r2SCAN predicts that Ag2InBSe4 [I-4] has an E_f of -0.33 eV per atom. In the lab, Cu3Sn (Pmmn) shows a formation enthalpy of -32.8 kJ/mol (orthorhombic Cu3Ti type). r2SCAN gives Cu3Ti-type Cu3Sn an E_f of 0.03 eV per atom. r²SCAN+U gives RbCrUO6 [P21/c] an E_f of -2.69 eV per atom. r2SCAN predicts that FeCo6 [R-3] has an E_f of 0.00 eV per atom. r²SCAN+rVV10 predicts that NiAs-type IrSb has an E_f of -0.22 eV per atom. HSEsol predicts that InI2 [Pnna] has an E_f of -0.57 eV per atom. r²SCAN+rVV10 predicts that Nd2BiSb [R-3m] has an E_f of -1.33 eV per atom. r2SCAN gives Ni7Al [Fm-3m] an E_f of -0.19 eV per atom.